a single Al adatom at a B step (with a triangular microfacet), with Mg in every second site of its edge, of Al(111) by r2SCAN+rVV10 (remark: the added element's arrangement is assumed) -> nearest-neighbor Al distance at the step foot 2.63 Å, absolute Hirshfeld spin moment at the foot of the step 0.00 Bohr magnetons